First-principles data

- a-InGaO (In:Ga = 3:1), O atom (bonded to 4 In; 2.94 Å from the defect) at interstitial H (charge -1; as a hydroxyl; nearest metals In at 2.6 Å, In at 2.6 Å, In at 3.0 Å, In at 3.0 Å and Ga at 3.2 Å): r2SCAN (remark: such values missed their lab check; a learned potential made the glass; it may ionize in a larger cell; metals trap two of the electrons, and in HSE06 such forms are almost never as stable as charge +1; includes a lasting rearrangement of the glass) ¹⁷O QCC (C_Q) -2.21 MHz, quadrupole asymmetry parameter η 0.76
- amorphous 5:1:6 indium-gallium-zinc oxide, O atom (neighbours In at 2.16 Å (which has 5 O), In at 2.16 Å (5 O), In at 2.26 Å (5 O), In at 2.27 Å (6 O); 2.71 Å from the defect) at an O vacancy (charge +2; the missing O was bonded to 3 In; nearest metals In at 2.1 Å, In at 2.3 Å, In at 2.4 Å, In at 3.0 Å and In at 3.2 Å): HSE06 on r2SCAN geometries (remark: such values missed their lab check; a learned potential made the glass) ¹⁷O QCC (C_Q) 1.00 MHz, quadrupole asymmetry parameter η 0.11
- amorphous In-Zn oxide (In:Zn = 1:5), O atom (bonded to 1 In and 3 Zn at 1.95 to 2.22 Å), defect-free, quenched sample 3: HSE06 on r2SCAN geometries (remark: such values missed their lab check; a learned potential made the glass) ¹⁷O QCC (C_Q) -2.29 MHz
- amorphous 2:1:2 indium-gallium-zinc oxide, O atom (bonded to 1 In and 3 Zn; 2.88 Å from the defect) at interstitial H (charge +1; as a hydroxyl; nearest metals Zn at 2.5 Å, Ga at 2.5 Å, Zn at 2.5 Å, In at 2.7 Å and In at 2.7 Å): r2SCAN (remark: such values missed their lab check; a learned potential made the glass; includes a lasting rearrangement of the glass) ¹⁷O QCC (C_Q) -2.30 MHz, quadrupole asymmetry parameter η 0.27
- a-InZnO (In:Zn = 1:3), O atom (bonded to 2 In and 2 Zn; to 1 In and 2 Zn without the defect; 3.99 Å from the defect) at an O vacancy (charge +2; the missing O was bonded to 1 In and 3 Zn; nearest metals Zn at 2.1 Å, Zn at 2.1 Å, In at 2.5 Å, Zn at 2.8 Å and In at 3.3 Å): r2SCAN (remark: such values missed their lab check; a learned potential made the glass; the sign means little, as η is near 1) ¹⁷O QCC (C_Q) 2.15 MHz, quadrupole asymmetry parameter η 0.93
- amorphous In-Ga-Zn oxide (In:Ga:Zn = 2:1:3), O atom (bonded to 1 Ga and 2 Zn; 3.19 Å from the defect) at an O vacancy (charge +2; the missing O was bonded to 2 In and 2 Zn; nearest metals In at 2.4 Å, In at 2.4 Å, Zn at 2.6 Å, Zn at 3.4 Å and Zn at 3.5 Å): HSE06 on r2SCAN geometries (remark: such values missed their lab check; a learned potential made the glass) ¹⁷O QCC (C_Q) 2.14 MHz
- amorphous 10:1:1 indium-gallium-zinc oxide, O atom (of a hydroxyl; neighbours Zn at 1.99 Å (which has 5 O), In at 2.25 Å (6 O), In at 2.33 Å (5 O); H at 0.988 Å; 0.99 Å from the defect) at interstitial H (charge +1; as a hydroxyl; nearest metals Zn at 2.5 Å, In at 2.8 Å, In at 2.9 Å, In at 2.9 Å and In at 3.0 Å): LAK on r2SCAN geometries (remark: such values missed their lab check; a learned potential made the glass) ¹⁷O QCC (C_Q) -6.12 MHz, quadrupole asymmetry parameter η 0.09
- a-InZnO (In:Zn = 5:1), O atom (bonded to 2 In and 2 Zn; 3.02 Å from the defect) at interstitial H (charge -1; as H on metal; nearest metals In at 1.8 Å, Zn at 1.9 Å, In at 2.8 Å, Zn at 2.9 Å and In at 2.9 Å): HSE06 on r2SCAN geometries (remark: such values missed their lab check; a learned potential made the glass; usually not the lowest form at this charge) ¹⁷O QCC (C_Q) -2.68 MHz
- a-InGaZnO4 (cooling rate 270 K/ps), O atom (bonded to 1 In, 1 Ga and 2 Zn; 3.76 Å from the defect) at interstitial H (charge +1; as a hydroxyl; nearest metals Ga at 2.4 Å, Zn at 2.5 Å, Ga at 3.2 Å, Ga at 3.3 Å and In at 3.4 Å): HSE06 on r2SCAN geometries (remark: such values missed their lab check; a learned potential made the glass) ¹⁷O QCC (C_Q) 2.74 MHz
- a-GaZnO (Ga:Zn = 1:1), O atom (bonded to 2 Ga and 1 Zn; 2.90 Å from the defect) at interstitial H (charge -1; as H on metal; nearest metals Zn at 1.6 Å, Zn at 1.8 Å, Ga at 2.8 Å, Zn at 2.9 Å and Zn at 2.9 Å): HSE06 on r2SCAN geometries (remark: such values missed their lab check; a learned potential made the glass; usually not the lowest form at this charge) ¹⁷O QCC (C_Q) 4.84 MHz
- In2O3 in the amorphous state, O atom (bonded to 4 In at 2.09 to 2.26 Å), defect-free quenched configuration #6: HSE06 on r2SCAN geometries (remark: such values missed their lab check; a learned potential made the glass) ¹⁷O QCC (C_Q) 2.27 MHz
- amorphous 3:2:1 indium-gallium-zinc oxide, O atom (bonded to 3 In and 1 Ga at 1.88 to 2.35 Å), defect-free quenched configuration #6: HSE06 on r2SCAN geometries (remark: such values missed their lab check; a learned potential made the glass) ¹⁷O QCC (C_Q) 2.78 MHz
- Ga2O3 in the amorphous state, O atom (bonded to 3 Ga; 2.07 Å from the defect) at an O vacancy (charge 0; the missing O was bonded to 3 Ga; nearest metals Ga at 2.1 Å, Ga at 2.1 Å, Ga at 2.3 Å, Ga at 3.0 Å and Ga at 3.2 Å): LAK on r2SCAN geometries (remark: such values missed their lab check; a learned potential made the glass) ¹⁷O QCC (C_Q) 4.41 MHz
- a-GaZnO (Ga:Zn = 2:1), O atom (bonded to 2 Ga and 1 Zn at 1.83 to 1.94 Å), defect-free quenched configuration #5: r2SCAN (remark: such values missed their lab check; a learned potential made the glass) ¹⁷O QCC (C_Q) 5.19 MHz, quadrupole asymmetry parameter η 0.28
- amorphous In-Ga oxide (In:Ga = 2:1), O atom (bonded to 3 In and 1 Ga; to 3 In without the defect; 3.74 Å from the defect) at an O vacancy holding one H (charge +1; as H on metal; the missing O was bonded to 2 In and 2 Ga; nearest metals In at 1.9 Å, Ga at 2.0 Å, In at 2.1 Å, Ga at 2.9 Å and Ga at 3.6 Å): r2SCAN (remark: such values missed their lab check; a learned potential made the glass; includes a lasting rearrangement of the glass) ¹⁷O QCC (C_Q) 1.64 MHz, quadrupole asymmetry parameter η 0.77
- amorphous 3:1:2 indium-gallium-zinc oxide, O atom (bonded to 3 In and 1 Zn; 2.99 Å from the defect) at an O vacancy with one H 2.3 Å away (charge -1; as H on metal; the missing O was bonded to 3 In and 1 Ga; the metals nearest to the vacant site are Ga at 1.8 Å, In at 2.1 Å, In at 2.3 Å, In at 2.7 Å and Zn at 3.0 Å): r2SCAN (remark: such values missed their lab check; a learned potential made the glass; the structure isn't a minimum in HSE06; it may ionize in a larger cell; metals trap two of the electrons, and in HSE06 such forms are almost never as stable as charge +1) ¹⁷O QCC (C_Q) -2.49 MHz, quadrupole asymmetry parameter η 0.77
- a-GaZnO (Ga:Zn = 5:1), O atom (bonded to 2 Ga and 1 Zn; 2.61 Å from the defect) at an O vacancy holding one H (charge +1; as H on metal; the missing O was bonded to 2 Ga and 1 Zn; nearest metals Ga at 1.8 Å, Ga at 2.2 Å, Zn at 2.4 Å, Ga at 2.9 Å and Ga at 3.1 Å): HSE06 on r2SCAN geometries (remark: such values missed their lab check; a learned potential made the glass) ¹⁷O QCC (C_Q) 3.43 MHz
- amorphous 1:2:1 indium-gallium-zinc oxide, O atom (bonded to 1 Ga and 2 Zn; to 1 In, 1 Ga and 1 Zn without the defect; 2.83 Å from the defect) at interstitial H (charge -1; as a hydroxyl; nearest metals Zn at 2.3 Å, Zn at 2.4 Å, Ga at 2.6 Å, Zn at 2.8 Å and Ga at 3.1 Å): HSE06 on r2SCAN geometries (remark: such values missed their lab check; a learned potential made the glass; metals trap two of the electrons, and in HSE06 such forms are almost never as stable as charge +1) ¹⁷O QCC (C_Q) 5.55 MHz
- amorphous 2:3:1 indium-gallium-zinc oxide, O atom (bonded to 1 In and 2 Ga; to 2 In and 2 Ga without the defect; 3.39 Å from the defect) at interstitial H (charge +1; as a hydroxyl; nearest metals Ga at 2.3 Å, In at 2.6 Å, In at 2.7 Å, In at 2.9 Å and In at 2.9 Å): r2SCAN (remark: such values missed their lab check; a learned potential made the glass; the sign means little, as η is near 1) ¹⁷O QCC (C_Q) -4.36 MHz, quadrupole asymmetry parameter η 0.99
- a-InGaO (In:Ga = 1:2), O atom (bonded to 1 In and 2 Ga; 3.06 Å from the defect) at an O vacancy (charge +2; the missing O was bonded to 2 Ga; nearest metals Ga at 1.9 Å, Ga at 2.7 Å, Ga at 2.8 Å, In at 2.8 Å and Ga at 3.1 Å): HSE06 on r2SCAN geometries (remark: such values missed their lab check; a learned potential made the glass) ¹⁷O QCC (C_Q) 4.97 MHz
- amorphous 4:1:1 indium-gallium-zinc oxide, O atom (bonded to 2 In and 1 Zn; to 3 In and 2 Zn without the defect; 3.03 Å from the defect) at an O vacancy (charge +2; the missing O was bonded to 2 In and 1 Zn; nearest metals In at 2.3 Å, Zn at 2.4 Å, In at 2.6 Å, Zn at 2.9 Å and In at 3.1 Å): HSE06 on r2SCAN geometries (remark: such values missed their lab check; a learned potential made the glass) ¹⁷O QCC (C_Q) -2.98 MHz
- a-InZnO (In:Zn = 2:1), O atom (bonded to 4 In; to 3 In without the defect; 3.88 Å from the defect) at an O vacancy (charge +2; the missing O was bonded to 3 In and 1 Zn; nearest metals Zn at 2.1 Å, In at 2.4 Å, In at 2.5 Å, In at 3.0 Å and Zn at 3.7 Å): LAK on r2SCAN geometries (remark: such values missed their lab check; a learned potential made the glass; includes a lasting rearrangement of the glass; the sign means little, as η is near 1) ¹⁷O QCC (C_Q) -1.59 MHz
- amorphous In-Ga-Zn oxide (In:Ga:Zn = 3:1:1), O atom (bonded to 2 In and 1 Ga; 2.95 Å from the defect) at interstitial H (charge -1; as H on metal; nearest metals In at 1.8 Å, In at 2.3 Å, In at 2.7 Å, In at 3.0 Å and Ga at 3.2 Å): HSE06 on r2SCAN geometries (remark: such values missed their lab check; a learned potential made the glass; usually not the lowest form at this charge) ¹⁷O QCC (C_Q) 3.33 MHz
- amorphous Ga-Zn oxide (Ga:Zn = 1:2), O atom (bonded to 3 Ga and 1 Zn; 3.48 Å from the defect) at interstitial H (charge +1; as a hydroxyl; nearest metals Zn at 2.3 Å, Zn at 2.4 Å, Ga at 2.5 Å, Zn at 2.8 Å and Zn at 3.0 Å): LAK on r2SCAN geometries (remark: such values missed their lab check; a learned potential made the glass) ¹⁷O QCC (C_Q) 2.24 MHz
- a-InGaO (In:Ga = 1:1), O atom (bonded to 3 In and 1 Ga; 3.77 Å from the defect) at an O vacancy holding one H (charge +1; as H on metal; the missing O was bonded to 2 In and 2 Ga; nearest metals Ga at 1.6 Å, In at 2.2 Å, In at 2.3 Å, Ga at 2.6 Å and Ga at 3.6 Å): LAK on r2SCAN geometries (remark: such values missed their lab check; a learned potential made the glass) ¹⁷O QCC (C_Q) -3.22 MHz
- amorphous 1:1:4 indium-gallium-zinc oxide, O atom (bonded to 3 In and 1 Ga; to 2 In, 1 Ga and 1 Zn without the defect; 3.10 Å from the defect) at an O vacancy with one H 4.2 Å away (charge -1; as H on metal; the missing O was bonded to 1 In and 3 Zn; the metals nearest to the vacant site are Ga at 1.5 Å, In at 1.8 Å, Zn at 2.5 Å, Zn at 2.6 Å and Zn at 3.3 Å): HSE06 on r2SCAN geometries (remark: such values missed their lab check; a learned potential made the glass; metals trap two of the electrons, and in HSE06 such forms are almost never as stable as charge +1) ¹⁷O QCC (C_Q) -3.86 MHz
- amorphous 1:3:2 indium-gallium-zinc oxide, O atom (bonded to 1 In, 1 Ga and 1 Zn; 2.94 Å from the defect) at an O vacancy with one H 3.8 Å away (charge -1; as H on metal; the missing O was bonded to 3 Ga; the metals nearest to the vacant site are Ga at 1.4 Å, In at 2.1 Å, Zn at 2.4 Å, Ga at 3.3 Å and Ga at 3.4 Å): HSE06 on r2SCAN geometries (remark: such values missed their lab check; a learned potential made the glass; metals trap two of the electrons, and in HSE06 such forms are almost never as stable as charge +1) ¹⁷O QCC (C_Q) 5.33 MHz